Calculated properties

r²SCAN+U gives BaNi2F6 [P-31m] a computed band gap of 5.08 eV. r²SCAN gives YScAgAu [F$\bar{4}$3m] a cell volume per atom of 21.5 Å³ per atom.